TASK run on a-SiO₂/a-InGaZnO₄ interface with a nearby oxygen vacancy, 6.4 Å from interface 1 on the amorphous InGaZnO₄ side (remark: one site in one model; a metastable level in HSE06; the glass itself may hold the carrier; a nearby site is lower; a lower state of another sort isn't counted; a lower structure may be missing; the same calculation in HSE06 missed its lab check) finished: transition level above valence band of amorphous InGaZnO4 (+2/+1) = 2.42 eV